First-principles data

compound & symmetry & case & theory & calculated E_g^dir [eV] & lab value \\
\hline
ScAlN2 & R-3m & +2% biaxial strain in the (0001) plane & rVV10 & 1.677 & - \\
1T-SnSe2 & P-3m1 & +2.25% uniaxial strain along [1-100], other dimensions held & QSGW & 1.913 & unstrained SnSe2 (CdI2 type (C6), P-3m1): smallest direct gap = 1.62 eV (direct transition, optical absorption) \\